First-principles data

Task: estimate the GGA-PBE result for ordered SnS₀.₅Se₀.₅ [R3̄m, no. 166] (R3̄m site ordering, fraction of unlike pairs = 38%).
Answer: energy relative to the R3̄m ordering with 12% unlike pairs 0.188 meV/atom